r2SCAN+rVV10 run on Hg₄TeSe₂S (No. 121) finished: formation energy = -0.20 eV per atom
DFT-r2SCAN run on Zr3Co2CuSn3 (Imm2) finished: formation energy = -0.49 eV per atom
DFT-r2SCAN run on KZr30Ge6Si2N10Te4 (P2/m) finished: formation energy = -1.29 eV per atom
r2SCAN+rVV10 run on AsS₃ (No. 155) finished: formation energy = -0.02 eV per atom
DFT-PBEsol run on CaPuO₄ (No. 166) finished: formation energy = -2.79 eV per atom
DFT-HSE06 run on RaTe₃O₉ (No. 11) finished: formation energy = -1.27 eV per atom
DFT-r2SCAN run on Rb₃Ag₂H₄I₄F₅ (No. 111) finished: formation energy = -1.56 eV per atom
r2SCANh run on Mg7Be8InS16 (P-4) finished: formation energy = -1.32 eV per atom